Rb₂OsCl₃Br₃ (Fmm2, no. 42) was studied in GGA-PBEsol, where its density of states within about 0.2 eV of the Fermi energy equals 0.570 states/eV per atom, its spin polarisation of the electronic states near the Fermi level equals -98.84 % and its highest spin moment of any atom equals 1.301 μB. BaCd (Pm3̄m, no. 221) was studied in DFT-LDA, where its density of states within about 0.2 eV of the Fermi energy equals 0.692 states/eV per atom, its avg. Fermi velocity vF equals 6.539 10⁵ m/s, its direction-averaged ωp equals 4.901 eV and its ρ0λ averaged over transport directions equals 14.20 10⁻¹⁶ Ω m². Within WC, KCuCl₃ (Pm3̄m, no. 221) (keeping the KCdCl₃ lattice) is found to have a density of states within about 0.2 eV of the Fermi energy of 0.471 states/eV per atom and a highest spin moment of any atom of 0.000 μB. Within rVV10, rock salt ThC (Fm3̄m, no. 225) is found to have a density of states within about 0.2 eV of the Fermi energy of 0.465 states/eV per atom, an avg. Fermi velocity vF of 3.925 10⁵ m/s, a shear modulus (VRH average) of 72.65 GPa, a polycrystalline Young's modulus (Hill) of 184.4 GPa, an elastic stiffness c11 of 219.4 GPa and an elastic stiffness c12 of 89.91 GPa. Within GGA-PBE, TiHfCN (R-3m) (+2% uniaxial strain along [11-20]) is found to have a density of states within about 0.2 eV of the Fermi energy of 0.318 states/eV per atom. Within rSCAN, Nb₂VN₃ (Immm, no. 71) is found to have a density of states within about 0.2 eV of the Fermi energy of 0.426 states/eV per atom, a spin polarisation of the electronic states near the Fermi level of 28.06 % and a highest spin moment of any atom of 1.787 μB. Within GGA-PBEsol, hcp Ca (P63/mmc) (started as hcp) is found to have a density of states within about 0.2 eV of the Fermi energy of 1.182 states/eV per atom, a direction-averaged ωp of 3.220 eV, a Drude ħω_p (ab-plane component) of 2.895 eV, a Drude plasma energy ħω_p along the c axis of 3.789 eV, a ρ0λ averaged over transport directions of 21.62 10⁻¹⁶ Ω m² and a resistivity–mean free path product in the basal plane of 26.43 10⁻¹⁶ Ω m². Within GGA-PBE, HfZrNi₆ (P6̄m2, no. 187) (uniaxially strained by +3% along [112̄0], zero transverse strain) is found to have a density of states within about 0.2 eV of the Fermi energy of 0.274 states/eV per atom and an energy relative to the unstrained structure of 9.182 meV/atom. Within LAK, HfTi₃VN₅ (Cm, no. 8) (+2% biaxial strain parallel to (100)) is found to have a density of states within about 0.2 eV of the Fermi energy of 0.359 states/eV per atom. TaNbP₂ (Pmc2₁, no. 26) was studied in r²SCAN, where its density of states within about 0.2 eV of the Fermi energy equals 0.368 states/eV per atom. NbTiIr4 (F-43m) was studied in GGA-PBE, where its density of states within about 0.2 eV of the Fermi energy equals 1.311 states/eV per atom. An atomically thin sheet of Nb₂MoWS₈ (under an in-plane biaxial strain of +0.5%) was studied in GGA-PBE, where its density of states within about 0.2 eV of the Fermi energy equals 0.348 states/eV per atom, its energy relative to the unstrained structure equals 0.756 meV/atom and its average in-plane stress σ2D (+ tensile, − compressive) equals 0.734 N/m. NbWS4 (Cm) (-3% uniaxial strain along [010]) was studied in GFN1-xTB (tight binding), where its density of states within about 0.2 eV of the Fermi energy equals 0.639 states/eV per atom, its energy relative to the unstrained structure equals 6.819 meV/atom and its uniaxial tensile stress (negative in compression) equals -4.997 GPa. ScBN₂ (P6̄m2, no. 187) (keeping the AlBN₂ lattice) was studied in rev-vdW-DF2, where its density of states within about 0.2 eV of the Fermi energy equals 0.289 states/eV per atom and its avg. Fermi velocity vF equals 2.942 10⁵ m/s. ScFeRh (Imma) (-3% biaxial strain in the (001) plane) was studied in GGA-PBE, where its density of states within about 0.2 eV of the Fermi energy equals 0.842 states/eV per atom, its spin polarisation of the electronic states near the Fermi level equals 3.39 %, its highest spin moment of any atom equals 2.068 μB and its mean in-plane normal stress in the tension-positive convention equals -6.836 GPa. NaLiTa₂S₆ (Cmmm, no. 65) was studied in TPSS, where its density of states within about 0.2 eV of the Fermi energy equals 0.183 states/eV per atom. WMo₇ (P2/m, no. 10) was studied in GGA-PBE, where its density of states within about 0.2 eV of the Fermi energy equals 0.633 states/eV per atom. WTaC₂ (P4/mmm, no. 123) was studied in DFT-LDA, where its density of states within about 0.2 eV of the Fermi energy equals 0.389 states/eV per atom and its avg. Fermi velocity vF equals 8.405 10⁵ m/s. NaPt₄Sb₂ (R3̄m, no. 166) (keeping the NaCu₄Sb₂ lattice) was studied in GGA-PBE, where its density of states within about 0.2 eV of the Fermi energy equals 0.588 states/eV per atom. Ni₂AlFe (P4/mmm, no. 123) (+3% [001] uniaxial strain) was studied in GGA-PBE, where its density of states within about 0.2 eV of the Fermi energy equals 0.754 states/eV per atom, its avg. Fermi velocity vF equals 3.238 10⁵ m/s, its spin polarisation of the electronic states near the Fermi level equals -50.28 %, its highest spin moment of any atom equals 2.762 μB, its energy relative to the unstrained structure equals 1.962 meV/atom and its uniaxial tensile stress (negative in compression) equals 2.013 GPa. CsYAg₈ (C2/m, no. 12) was studied in r²SCAN, where its density of states within about 0.2 eV of the Fermi energy equals 0.343 states/eV per atom. hcp Pd (P63/mmc) was studied in GGA-PBEsol, where its density of states within about 0.2 eV of the Fermi energy equals 2.375 states/eV per atom. Within rev-vdW-DF2, Si₂CGe (P3m1, no. 156) (under 6 GPa) is found to have a density of states within about 0.2 eV of the Fermi energy of 0.264 states/eV per atom and an avg. Fermi velocity vF of 6.325 10⁵ m/s. CoPd (R3̄m, no. 166) (-1% [0001] uniaxial strain) was studied in GGA-PBEsol, where its density of states within about 0.2 eV of the Fermi energy equals 1.081 states/eV per atom, its avg. Fermi velocity vF equals 3.555 10⁵ m/s, its spin polarisation of the electronic states near the Fermi level equals -73.98 %, its highest spin moment of any atom equals 1.904 μB, its energy relative to the unstrained structure equals 1.435 meV/atom and its uniaxial tensile stress (negative in compression) equals -3.428 GPa. When unstrained CoPd (phase not stated) is measured, the ordered moment is 2 μB (for Co, neutron diffraction).